compound  symmetry  case  method  remark  result
gas-phase reaction AuCl(C2Me2) → AuCl + butyne  -  C2Me2: 2-butyne, butyne: 2-butyne  ωB97M-V//PBE0-D3(BJ)  this method missed its lab check  BDE at 298 K 188.5 kJ/mol; Gibbs energy change on reaction at 298 K and 1 bar 145 kJ/mol; Gibbs energy change on reaction at 500 K and 1 bar 114 kJ/mol; Gibbs energy change on reaction at 700 K and 1 bar 85 kJ/mol
the gas-phase ligand exchange MoH2Cp2 + Al(CH3)3 → MoH2(CH3)Cp + Al(CH3)2Cp  -  -  PBE0-D3(BJ)//ωB97X-D3(BJ)  not checked against measurements  reaction enthalpy ΔHr (298 K) 240.4 kJ/mol
CHNH2* → NH2* + CH* on Al/Sc-terminated Al3Sc(111)  -  -  rev-vdW-DF2  not checked against measurements  reaction energy with each species adsorbed separately -0.40 eV
am-InGaZnO4  -  O atom (bonded to 3 In and 1 Zn; 3.91 Å from the defect) at interstitial H (charge -1; as H on metal; nearest metals Ga at 1.6 Å, Zn at 1.8 Å, Zn at 2.9 Å, Zn at 3.2 Å and Zn at 3.3 Å)  LAK on r2SCAN geometries  such values missed their lab check; a learned potential made the glass; the structure isn't a minimum in HSE06; usually not the lowest form at this charge  ¹⁷O quadrupolar coupling constant C_Q 3.03 MHz
gas-phase unimolecular decomposition of the Co(CO)2(NO) cation to the Co(CO)2 cation and neutral NO  -  -  ωB97M-V//ωB97X-D3(BJ)  not checked against measurements; unsure, as CCSD(T) disagrees; spin-contaminated  D(0 K) 0.90 eV
gas-phase reaction GeMe3(OiPr) → GeMe3 + OiPr  -  -  PBE0-D3(BJ)  not checked against measurements  BDE at 298 K 376.5 kJ/mol; reaction entropy at a temperature of 298 K and a pressure of 1 bar 180 J/(mol K)
carbon-depositing step CHC* → CH* + C* on mixed nickel/silicon-terminated NiSi(111)  -  -  harmonic transition-state theory on r2SCAN+rVV10//rev-vdW-DF2  the same calculation in rev-vdW-DF2 missed its lab check on barriers; the saddle has no imaginary mode on a rigid slab; the surface itself rearranges; the barrier may be too low, as DFT didn't follow the whole path  lg(k_fwd/s⁻¹) at 200 °C -3.1; lg(k_fwd/s⁻¹) at 300 °C -0.3; lg(k_fwd/s⁻¹) at 400 °C 1.8
c-boron phosphide  -  Co(B), 1 × 10²⁰ cm⁻³ defects in the +1 charge state, 1 unpaired electron each, excluding scattering by free carriers  HSE06 (partly with r2SCAN force constants) + T-matrix and Boltzmann transport  the same calculation in r2SCAN missed its lab check on dopants that give free carriers; leaves out scattering by the defect's spin or reorientation; rough, as its spin state depends on the k-points  lattice thermal conductivity at 300 K with defect scattering from the mass difference only 213 W m⁻¹ K⁻¹; lattice thermal conductivity κL at 300 K including only the force-constant perturbation of the defect 112 W m⁻¹ K⁻¹
NiSi2 (nickel disilicide)  Fm-3m  free-standing wire, 1.05 nm across and running along [100],, longitudinal transport at 300 K, one 36-atom Ni12Si24 unit per period  DFT-r2SCAN  not checked against measurements  ballistic conductance at E − EF = -0.2 eV 7.23 G₀; ballistic conductance at E − EF = -0.1 eV 5.38 G₀; ballistic conductance at E − EF = +0.1 eV 5.57 G₀; ballistic conductance at E − EF = +0.2 eV 6.77 G₀
zinc-blende ZnS(110), with one H2S for each top Zn, a third of them split into SH and H  -  N atom (in C6H18HfN3; bonded to 2 C and Hf; one of 3 alike) of the adsorbed product of the step S-H* + Hf(NMe2)4 → S-Hf(NMe2)3* + HNMe2, coverage 0.82 × 10¹⁴ cm⁻²  r2SCAN+rVV10  the surface is metastable, as it has a lower form; the product may have lower forms  d_min(N–C) 1.45 Å; N-C bond length (max) 1.46 Å; internuclear distance of the nitrogen-hafnium bond 2.04 Å; z coordinate relative to the highest non-hydrogen atom of the slab without adsorbate 2.6 Å
SiHCl3(ads) → SiHCl2(ads) + Cl(ads) on the W(110) surface  -  -  optB88-vdW//rev-vdW-DF2  not checked against measurements  reaction energy with each species adsorbed separately -2.68 eV
gas-phase reaction Ru(C4H6)(CO)3 → Ru(C4H6)(CO)2 + CO  -  C4H6: butadiene  a collision-limit estimate on r2SCAN-D4//PBE0-D3(BJ)  not checked against measurements  upper-bound log10 k(p→∞) at 200 °C, with k in s⁻¹ -1.7; upper-bound log10 k(p→∞) at 300 °C, with k in s⁻¹ 1.8; upper-bound log10 k(p→∞) at 400 °C, with k in s⁻¹ 4.2
Σ19 [-111](532) symmetric tilt boundary in face-centred cubic Al  -  -  RPBE  the same calculation in r2SCAN missed its lab check  grain boundary energy per unit area 0.493 J m-2
gaseous RhF2⁻  -  triplet, anion of: rhodium difluoride  ωB97X-D3(BJ)  -  Rh(center)–F(ligand) distance 1.951 Å; F–Rh–F angle 180 degrees
the gas-phase reaction Hf(NHMe)(NMe2)3 → HfH(NMe2)3 + HN=CH2  -  -  transition-state theory on ωB97M(2)//PBE0-D3(BJ)  not checked against measurements; the saddle lies below the separated products  log10 of the first-order rate coefficient at the high-pressure limit, in s⁻¹, at 200 °C -7.6; log10 of the first-order rate coefficient at the high-pressure limit, in s⁻¹, at 300 °C -4.1; log10 of the first-order rate coefficient at the high-pressure limit, in s⁻¹, at 400 °C -1.6
the reactant complex of the gas-phase protolysis MoO2Br2 + HN(CH3)2 → MoO2(N(CH3)2)Br + HBr  -  singlet  ωB97X-D3(BJ)  -  ΔS(298 K, 1 bar) relative to separated reactants -175.7 J/(mol K); Hirshfeld charge of the first reactant fragment -0.26 e
H-covered Si(110)  -  reaction SnCl2(g) + H* → SnHCl2* (insertion in a surface bond) at a surface Si atom, 1.25 nm² cell  HSE06-D3(BJ)//r2SCAN+rVV10 with a CCSD(T) cluster correction  not checked against measurements  E_ads before reaction (negative = bound) -0.63 eV; ΔE from reactants at infinite separation to product -0.49 eV
unsupported 6-cation-layer (010) slab cleaved from ferroelectric o-HfO2 (Pca21)  -  polar axis [001], 2 added O (peroxo) per side per 26 Å² cell  r2SCAN+rVV10  not checked against measurements  ⟨dM–O⟩ for μ_4-O at the lower-E_vac surface 2.17 Å; mean Bader charge on O atoms coordinated by 4 cations on the lower-vacuum-level face -1.29 e; mean bond length of peroxide O bound to 2 cations (at the face with the lower vacuum level) 2.32 Å; mean Bader charge of peroxide O bound to 2 cations (at the face with the lower vacuum level) -0.69 e
α-cristobalite SiO2(101) with 2.4 OSiMe3 and 2.4 OH per nm²  -  recoil ejection of CH3 from the surface, kick along the outward normal to the group CH3 as a whole, which has 1 C-Si bond to the surface and whose C lies 1.00 Å below the highest atom, 1.63 nm² cell at 0 K, one trajectory after a recoil of 5.055 eV  r2SCAN molecular dynamics  -  normal translational energy of CH3 at t = 108.26 fs 0.29 eV
amorphous silicon nitride with 20 at.% incorporated H (SiN:H, simulated as Si44N62H26)  -  one NH3 molecule, bottleneck geometry for a single cell: centre to nearest atom of the empty glass 0.63 Å, ring composition 6 Si and 6 N, shortest guest–glass separation H···N 1.76 Å  r2SCAN on r2SCAN+rVV10 geometries  not checked against measurements; the glass is a bond-switching model; for the intact gas, which may also react with the glass  energy barrier for permeation from the gas phase to the highest saddle point on the most favourable path through the glass 1.88 eV; energy barrier for diffusion along the easiest path through the glass (highest point minus lowest-energy site) 2.45 eV
monoclinic arsenic tritelluride  -  Mg(i)  DD-RSH-CAM  a further charge may be stable; a lower state may be missing; this method missed its lab check  most positive stable charge state 2 e
PtSn4-type IrSn4  -  r2SCAN-optimized geometry with lattice parameters c < a < b  LAK  -  ballistic conductance per unit area across the (001) plane 0.362 ×10¹⁵ S/m²; ballistic conductance per unit area across the (100) plane 0.371 ×10¹⁵ S/m²; ballistic conductance per unit area across the (010) plane 0.279 ×10¹⁵ S/m²; ballistic conductance per unit area across the (110) plane 0.374 ×10¹⁵ S/m²; ballistic conductance per unit area across the (101) plane 0.387 ×10¹⁵ S/m²; ballistic conductance per unit area across the (011) plane 0.368 ×10¹⁵ S/m²
amorphous 1:1:4 indium-gallium-zinc oxide  -  Zn atom (bonded to 4 O at 1.93 to 2.01 Å) (the higher in coupling of 2 such), defect-free, melt-quenched sample 1  HSE06 on r2SCAN geometries  such values missed their lab check; a learned potential made the glass  QCC C_Q for Zn-67 16.8 MHz
gas-phase reaction InCl2(NEtMe) → InCl2(NHMe) + C2H4  -  -  transition-state theory on PBE0-D3(BJ)//ωB97M-V  not checked against measurements  log10 of the first-order rate coefficient at the high-pressure limit, in s⁻¹, at 200 °C -15.1; log10 of the first-order rate coefficient at the high-pressure limit, in s⁻¹, at 300 °C -10.1; log10 of the first-order rate coefficient at the high-pressure limit, in s⁻¹, at 400 °C -6.6